First-principles data

## Mg2Pd2Ga3 in C2/m, (001) surface, 12.4 Å film
PBEsol results
E_surf: 1.37 J/m2

## Mo₂S₆Se₂TaV in Pm, monoclinic
rev-vdW-DF2 results
average DOS within approximately ±0.4 eV of the Fermi level: 0.393 states/eV per atom
spin polarisation in the vicinity of the Fermi level: -6.84 %
largest local magnetic moment (spin contribution): 0.553 μB
alloy formation enthalpy from the R3m parent compounds TaMoS₃Se and VMoS₃Se: 1.787 meV per atom

## ordered Hf₀.₅Zr₀.₅Ga in I4₁md, tetragonal
PBEsol results
lowest ω_opt(Γ) (< 0 if imaginary): 62.01 cm⁻¹

## GeSi₅ in P2/c, monoclinic, (001) face, 12.3 Å film, hydrogen-capped
HSE06 results
distance between the slab's top and bottom atomic planes, not counting H: 10.82 Å
minimum interatomic distance excluding H atoms: 2.336 Å

## BiNbZr₃, (001) film, about 11 Å thick (on the ordered crystal's own axes), with Sb for the outermost Bi
PBEsol results
average nearest-neighbor distance: 2.924 Å
thickness d from the bottommost to the topmost atom: 8.910 Å
separation between a replacement atom and the closest atom in the rest of the thin film: 2.944 Å

## WMoGe2Si2 in Amm2, neutral Ge-on-Si antisite (next to 3 Ge, 3 Mo, 2 Si and 2 W), 36-atom cell
r²SCAN results
average nearest-neighbor outward relaxation at the defect site: 0.024 Å
greatest distance moved by any host atom: 0.032 Å

## Al₂InN₄Sc in C2/m, monoclinic, (010) face, 6.1 Å film
HSE06 results
remark: doubtful: it includes the strain energy of another functional's geometry
E_surf: 2.17 J/m2

## Ti5ZnSb2 in I4/mcm, (101) surface, 4.6 Å film
r²SCAN results
average DOS within approximately ±0.2 eV of the Fermi level: 1.185 states/eV per atom

## Cr₆Ta₇, (10-11) film, about 8 Å thick, with Fe for the outermost Cr
r²SCAN results
remark: doubtful
average DOS within approximately ±0.2 eV of the Fermi level: 0.912 states/eV per atom
spin polarisation in the vicinity of the Fermi level: -2.20 %
largest local magnetic moment (spin contribution): 2.770 μB

## IrCo2Al4 in R-3m
PET-OMat-S (machine-learned potential) results
C44: 72.58 GPa
Poisson's ratio (Hill): 0.266
polycrystalline longitudinal elastic wave velocity vl: 5.990 km/s
vt (polycrystal): 3.380 km/s
θD from elastic constants: 467.8 K

## Ta2PtAl3 in P63/mmc
EAM (force field) results
remark: doubtful: it relaxed to a cell whose proportions differ from the given one's by over 8%
cell volume per atom: 16.9 Å³ per atom

## BC8 Si, C at a substitutional site (CSi), 1 in 64
M06-SX results
calculated max. energy gap near EF: 0.301 eV
calculated occupied-unoccupied gap: 0.301 eV
lab value: undoped Si (BC8, Ia-3): band gap = 0.03 eV (direct)